Calculated properties

compound  symmetry  system  method  remark  V/N [A^3/atom]
Hg2ClI  I4mm, no. 107  -  SevenNet-0 (machine-learned potential)  -  36.6
GeSi3O8  P321  P321 order with 50% unlike pairs  DFT-r2SCAN  -  16.2
Ba2AlNbO6 (barium aluminum niobate)  P4/mmm, no. 123  -  MACE-MPA-0 (machine-learned potential)  -  13.4
TiSn2S2Se4  P3m1, no. 156  [11-20] axis strained uniaxially by +2%  DFT (LDA)  -  22.3
TiOsP  P-62m, no. 189  -  PET-OMat-S (machine-learned potential)  -  14.1
NiZn2O3  Cm, no. 8  -  SevenNet-l3i5 (machine-learned potential)  not the ground state  12.4
W2Co2CuAl3  Pmmm, no. 47  -  EAM (force field)  doubtful: it relaxed to a cell whose proportions differ from the given one's by over 8%  14.7
Rb2AgBiCl6 (rubidium silver bismuth chloride)  Fm-3m, no. 225  -  CHGNet 0.3.0+D3(BJ) (machine-learned potential)  -  30.4